Simulation summary

ωB97M-V/SMD//B3LYP-D4 run on Si-N bond breaking by H3PO4(aq) in SiBN modeled as a Si(NH2)3-NHBH2 cluster, 3 additional explicit H₂O, etchant at 1 mol L⁻¹, associative reaction path (remark: this method missed its lab check) finished: ΔEel(separated reactants → product complex) = -117.0 kJ/mol
ωB97M-V/SMD//B3LYP-D4 run on acid hydrolysis of the P–F bond in [PH(O)2–F]⁻ by H3O⁺ in aqueous solution, 3 additional explicit H₂O, etchant at 1 mol L⁻¹, associative reaction path (remark: this method missed its lab check; probably too high, as the hydronium must stay beside the bond) finished: ΔEel(separated reactants → product complex) = -55.7 kJ/mol
ωB97M-V/SMD//B3LYP-D4 run on the aqueous cleavage of the Si-Si bond of Si(OH)-Si under the dimer of a nine-atom cage cut from Si(100) and capped with H (a cluster model of silicon) by F⁻, 3 further explicit waters, etchant at 1 mol/L, associative path (remark: this method missed its lab check) finished: ΔEel(separated reactants → product complex) = -119.3 kJ/mol
ωB97M-V/SMD//B3LYP-D4 run on the aqueous cleavage of the B-O bond of B(OH)2-OPO(OH)2 (a cluster model of borophosphosilicate glass) by OH⁻, 3 further explicit waters, etchant at 1 mol/L, associative path (remark: this method missed its lab check) finished: ΔEel(separated reactants → product complex) = -176.2 kJ/mol
ωB97M-V/SMD//B3LYP-D4 run on combined attack of HF and H3O⁺ on a MoO2(OH)-OMoO2OH cluster representing MoO3 with Mo–O bond rupture in aqueous medium, 3 additional explicit water molecules, 1 M preassociated etchant, incoming ligand binds to the metal first (remark: this method missed its lab check; includes the metal's uptake of water; the metal may hold too few waters; forms with a further bridge, which can be much lower, were left out) finished: ΔEel(separated reactants → product complex) = -49.1 kJ/mol
ωB97M-V/SMD//B3LYP-D4 run on aqueous cleavage of the Si-Si bond of SiH3-SiH3 (a cluster model of silicon) by F⁻, 3 additional explicit H₂O, etchant at 1 mol L⁻¹, associative reaction path (remark: this method missed its lab check) finished: ΔEel(separated reactants → product complex) = -91.9 kJ/mol
ωB97M-V/SMD//B3LYP-D4 run on the aqueous cleavage of the Si-Si bond of Si(OH)F-Si on an edge of a ten-atom cage cut from silicon and capped with H, as on a (100) face (a cluster model of silicon) by HF2⁻, 3 further explicit waters, etchant at 1 mol/L, associative path (remark: this method missed its lab check) finished: ΔEel(separated reactants → product complex) = -179.4 kJ/mol
ωB97M-V/SMD//B3LYP-D4 run on aqueous cleavage of the B-O bond of B(OH)2-OPO(OH)2 (a cluster model of borophosphosilicate glass) by water (helped by H3PO4), 3 additional explicit H₂O, etchant at 1 mol L⁻¹, associative reaction path (remark: this method missed its lab check) finished: ΔEel(separated reactants → product complex) = -85.4 kJ/mol